First-principles data

detailed balance with unit sticking on rev-vdW-DF2 run on SiH3N(CH3)2 adsorbed on Mo(321) (remark: this method missed its lab check on binding energies; some starts fell apart, so it may be short-lived) finished: log10 of the desorption rate constant in s⁻¹ (200 °C) = -13.0, log10 of the desorption rate constant in s⁻¹ (300 °C) = -7.4, log10 of the desorption rate constant in s⁻¹ (400 °C) = -3.5
detailed balance with unit sticking on RPBE//rev-vdW-DF2 run on atomic Cl adsorbed on Si-terminated tetragonal MoSi2(112) (remark: the same calculation in rev-vdW-DF2 missed its lab check on binding energies) finished: log10 of the desorption rate constant in s⁻¹ (200 °C) = -22.2, log10 of the desorption rate constant in s⁻¹ (300 °C) = -15.9, log10 of the desorption rate constant in s⁻¹ (400 °C) = -11.5
detailed balance with unit sticking on r²SCAN+rVV10//rev-vdW-DF2 run on Rh(acac)3/Rh(111), acac: acetylacetonate (remark: the same calculation in rev-vdW-DF2 missed its lab check on binding energies; the slab's lower magnetic state isn't used) finished: log10 of the desorption rate constant in s⁻¹ (200 °C) = -12.9, log10 of the desorption rate constant in s⁻¹ (300 °C) = -6.7, log10 of the desorption rate constant in s⁻¹ (400 °C) = -2.4
detailed balance with unit sticking on r²SCAN+rVV10//rev-vdW-DF2 run on CF2O* on W(110) (remark: the same calculation in rev-vdW-DF2 missed its lab check on binding energies; some starts fell apart, so it may be short-lived) finished: log10 of the desorption rate constant in s⁻¹ (200 °C) = -0.3, log10 of the desorption rate constant in s⁻¹ (300 °C) = 2.7, log10 of the desorption rate constant in s⁻¹ (400 °C) = 4.7